{"formula": "ScSi(010)/Si(001) contact with Sn dopant atoms on interfacial Si sites", "case": "1.69×10¹⁴ cm⁻²", "xc": "HSE06 hybrid DFT", "remark": "an idealized interface; the same calculation in r2SCAN failed its lab check", "energy relative to the main interface site (in place of Si, in the interior of Si) [eV]": 0.04, "energy relative to the main interface site (in place of Si, in the third atomic layer of Si) [eV]": 0.03, "energy relative to the main interface site (in place of Si, in the first atomic layer of Si) [eV]": 0.00, "energy relative to the main interface site (in place of Si, in the interior of ScSi) [eV]": 0.20}
{"formula": "MoSeS on MoS2", "xc": "r2SCAN+rVV10", "binding energy [meV/Å²]": 17.57, "spacing [Å]": 3.392, "interface dipole [eV]": 0.006}
{"formula": "In0.0625Al0.875Ga0.0625As/Zn0.375Cd0.0625Mg0.5625S0.75Se0.125Te0.125 heterojunction on Ge(110)", "xc": "HSE06+SOC", "hole barrier from the first layer into the second [eV]": 1.061, "calculated first layer's gap [eV]": 1.886, "calculated second layer's gap [eV]": 2.977}
{"formula": "Ir(111) on top of LaInO3(100) (orthorhombic perovskite type)", "xc": "r2SCAN+rVV10", "spacing [Å]": 2.04}
{"formula": "Cmce LaOS(201) on P3121 Te(10-10)", "xc": "r2SCAN+rVV10 with HSE06 band edges", "valence offset (film less substrate) [eV]": -0.35, "conduction offset (film less substrate) [eV]": 1.76}
{"formula": "P6/mmm NbB2(11-20) on I222 Ag2BaSnS4(010)", "xc": "r2SCAN+rVV10 with HSE06 band edges", "remark": "this method failed a lab check: a barrier's change between two metals on one substrate", "electron barrier [eV]": 0.97, "hole barrier [eV]": 0.35}
{"formula": "SrZrO3/YInO3 heterojunction on SrZrO3(001)", "xc": "a dielectric-dependent hybrid+SOC", "remark": "this method failed a lab check: barrier for electrons", "electron barrier from the first layer into the second [eV]": -0.595}
{"formula": "Fd-3m LiGa(110) on Ia-3 Mg3P2(110)", "xc": "r2SCAN+rVV10 with HSE06 band edges", "remark": "this method failed a lab check: a barrier's change between two metals on one substrate", "electron barrier [eV]": -0.09, "hole barrier [eV]": 2.32}